Simulation summary

[r2SCAN+D3(BJ)-ATM] Al3B5N5P3 (Cm), neutral B interstitial, 32-atom cell, from the pure elements: formation energy E_f = 1.20 eV
[PET-OMat-S (machine-learned potential)] Sc4Pd2AgIn (R-3m), neutral scandium vacancy (8-fold site), supercell size: 32 atoms, reference: pure elements: formation energy E_f = 1.68 eV
[r2SCAN] Hf2GeSb (P63/mmc), neutral germanium vacancy, supercell size: 32 atoms, reference: pure elements: formation energy E_f = 3.68 eV
[HSE06] ordered In0.375Ga0.625P (Amm2), neutral phosphorus vacancy (site 2 of 5), supercell size: 32 atoms, reference: pure elements (remark: doubtful: it includes the strain energy of another functional's geometry): formation energy E_f = 2.99 eV
[PET-OMAD-S (machine-learned potential)] InCu3Ga4O8 (Pmm2), neutral copper vacancy (site 1 of 3), supercell size: 32 atoms, reference: pure elements: formation energy E_f = 0.94 eV
[PBEsol] InAl3P2Sb2 (Cmm2), neutral aluminum-on-indium antisite, supercell size: 32 atoms, reference: pure elements: formation energy E_f = -0.41 eV
[SevenNet-0+D3(BJ) (machine-learned potential)] Cd4Sn5GeO16 (P-1), neutral oxygen vacancy (site 5 of 8), supercell size: 26 atoms, reference: pure elements: formation energy E_f = 2.89 eV
[HSE06] MgPbSe2 (P-1), neutral selenium vacancy (next to 3 Mg and 3 Pb), supercell size: 32 atoms, reference: pure elements (remark: doubtful: it includes the strain energy of another functional's geometry): formation energy E_f = 2.61 eV
[r2SCAN+rVV10] NiAuSn4 (P4/mmm), neutral carbon interstitial, supercell size: 24 atoms, reference: pure elements: formation energy E_f = 3.33 eV
[HSE06] CaMgTaN3 (P21/m), neutral hydrogen interstitial, supercell size: 24 atoms, reference: pure elements (remark: doubtful: it includes the strain energy of another functional's geometry): formation energy E_f = 0.91 eV
[MACE-MPA-0 (machine-learned potential)] Mg2HgZn3Te6 (P3m1), neutral zinc-on-magnesium antisite (site 2 of 2), supercell size: 36 atoms, reference: pure elements: formation energy E_f = 0.81 eV
[r2SCAN] LiCaCl3 (R3c), neutral calcium vacancy, supercell size: 40 atoms, reference: pure elements: formation energy E_f = 10.72 eV
[PET-OMat-S (machine-learned potential)] La2Pt8P (Cm), neutral lanthanum vacancy, supercell size: 33 atoms, reference: pure elements: formation energy E_f = 5.12 eV
[r2SCAN] TaCu3Zn2 (P4/mmm), neutral Cu-on-Ta antisite, 24-atom cell, from the pure elements (remark: doubtful): formation energy E_f = 0.93 eV
[mBEEF] ZnTa2N4 (Fd-3m), neutral nitrogen vacancy, supercell size: 28 atoms, reference: pure elements (remark: doubtful: it includes the strain energy of another functional's geometry): formation energy E_f = 2.75 eV
[MACE-MPA-0 (machine-learned potential)] La3Sb (Pm-3m), neutral nitrogen interstitial, supercell of 32 atoms, under antimony-rich conditions: formation energy E_f = -2.49 eV